Calculated properties

When silicon diffusing interstitially in θ-Al2O3 (path: the lowest for long-range travel along one line, charge 0) is calculated with PBEsol (remark: not checked against measurements), the lowest principal value of the saddle's elastic dipole less the ground state's orientation average (positive if it expands the crystal) is -6.0 eV, the middle principal value of the saddle's elastic dipole less the ground state's orientation average (positive if it expands the crystal) is -2.9 eV and the highest principal value of the saddle's elastic dipole less the ground state's orientation average (positive if it expands the crystal) is 3.1 eV.
When Ag migration by the interstitial mechanism in rutile SnO2 (space group P42/mnm) (path: the lowest for long-range travel along one line, charge +1) is calculated with HSE06 (remark: not checked against measurements), the lowest principal value of the saddle's elastic dipole less the ground state's orientation average (positive if it expands the crystal) is -0.3 eV, the middle principal value of the saddle's elastic dipole less the ground state's orientation average (positive if it expands the crystal) is 0.7 eV and the highest principal value of the saddle's elastic dipole less the ground state's orientation average (positive if it expands the crystal) is 3.5 eV.